Calculations on the gas-phase reaction Ag(Me-amd) → Ag + Me-amd (Me-amd: N,N'-dimethylacetamidinato) with ωB97M(2)//PBE0-D3(BJ) (remark: not checked against measurements) yield a bond dissociation enthalpy, ΔH_298 of 198.1 kJ/mol.